First-principles data

ordered Cd0.75Zn0.25S0.5Te0.5 (space group R3m, #160) by HSE06 -> calculated E_g (direct) 0.963 eV, hole eff. mass (directional harmonic avg.) 0.315 m_e
GaS (space group Pnnm, #58), started as P21/c by LDA (remark: doubtful: it includes the strain energy of another functional's geometry) -> ΔE_f -0.67 eV atom⁻¹ [expt.: GaS (P63/mmc): formation enthalpy = -209.3 kJ/mol, or -1.085 eV/atom (298 K)]
In2CS (space group I-42d, #122), +4.5% uniaxial strain along [110] by HSE06 -> onset of the high-absorption region (α ≥ 10/μm) 3.000 eV, reflectance (589 nm) 22.84 %, index of refraction at 589 nm 2.816, extinction coefficient k at 589 nm 0.192, index of refraction at 193 nm 2.228, extinction coefficient k at 193 nm 2.074
Cu5Sc (space group F-43m, #216) by LDA+SOC -> ΔE_f -0.18 eV atom⁻¹
PbNi5Ge (space group P4/mmm, #123) by r2SCAN -> elastic stiffness constant C33 234.5 GPa, elastic stiffness constant C44 72.47 GPa, VRH Poisson's ratio 0.332, polycrystalline P-wave velocity 4.928 km/s, polycrystalline transverse sound velocity 2.469 km/s, Debye temperature from elastic constants 348.7 K
CsFeF6 (space group R-3) by WC -> cell volume per atom 16.6 A^3/atom
Co4Ag (space group I4/m, #87), +3% biaxial strain in the (001) plane by r2SCAN -> electronic DOS in a window of about ±0.2 eV centered on the Fermi energy 0.792 states/eV per atom, spin polarisation near the Fermi level -68.76 %, maximum atom-resolved spin moment 1.905 μB
GaW2C (space group R-3m, #166) by r2SCAN -> ΔE_f 0.16 eV atom⁻¹